## Sr2FeNiO6 (space group Fm-3m), neutral Fe-on-Ni antisite, 40-atom cell
HSE06 results
remark: doubtful
total spin moment m<sub>s</sub> of the cell: 20 μ_B

## SiSn (space group P1), As substituting for Sn (next to 2 Si and 2 Sn), 1 in 16
optB88-vdW results
remark: doubtful: it includes the strain energy of another functional's geometry
ΔE<sub>sub</sub>: 0.00 eV

## Sc<sub>2</sub>SnN(11-20) surface (space group No. 194), 6.5 Å slab
r2SCAN+SOC results
electronic density of states near the Fermi level (within about 0.2 eV): 0.675 states/eV per atom

## Pb<sub>4</sub>S<sub>3</sub>Se (space group No. 2), neutral Se antisite on the S site (site 2 of 4), 32-atom host supercell
HSE06 results
computed widest gap in the density of states around E<sub>F</sub>: 0.839 eV
computed HOMO-LUMO gap: 0.839 eV

## Sr<sub>2</sub>ZnAsBi (space group No. 36)
PET-OMat-S+D3(BJ) (machine-learned potential) results
cell volume per atom: 30.1 Å3/atom

## Sc<sub>3</sub>CuO(1 1 0) surface (space group No. 63), 6.3 Å slab
HSE06 results
remark: doubtful: it includes the strain energy of another functional's geometry
surface energy: 1.45 J m⁻²

## TaPd (space group No. 129), Ca-for-Ta substitution, 1 in every 16 substituted
PET-MAD-S 1.6 (machine-learned potential) results
ΔE<sub>sub</sub>: 1.52 eV

## LiCuIn<sub>4</sub>P<sub>2</sub>S<sub>4</sub> (space group No. 31)
PET-OMat-S (machine-learned potential) results
Voigt–Reuss–Hill shear modulus: 24.37 GPa
E<sub>Hill</sub>: 63.18 GPa
highest zone-center phonon frequency of the computed cell: 378.2 cm^-1
VRH Poisson's ratio: 0.296
polycrystalline longitudinal elastic wave velocity v<sub>l</sub>: 4.477 km/s
transverse acoustic velocity v<sub>T</sub> in polycrystalline form: 2.410 km/s

## beryllium oxide (space group No. 176), neutral Be-site vacancy, 36-atom host supercell
HSE06 results
computed widest gap in the density of states around E<sub>F</sub>: 5.891 eV
computed HOMO-LUMO gap: 0.257 eV
total spin moment m<sub>s</sub> of the cell: 2 μ_B
largest local spin magnetic moment μ<sub>spin</sub>: 0.579 μ_B
experimental value: undoped BeO (P63mc): band gap = 10.6 eV

## wurtz-stannite copper cadmium tin sulfide, P-for-S substitution (site 2 of 3), 6.25% P-doped
rVV10 results
computed HOMO-LUMO gap: 0.000 eV

## Zr5In (space group Cmmm)
HSE12s results
electronic density of states near the Fermi level (within about 0.2 eV): 1.002 states/eV per atom

## Pb<sub>8</sub>Se<sub>3</sub>Te<sub>5</sub> (space group No. 115), neutral Te self-interstitial, 32-atom cell, μ<sub>i</sub> = μ<sub>i</sub>(pure element)
HSE06 results
remark: doubtful: it includes the strain energy of another functional's geometry
E<sub>f</sub>: 1.54 eV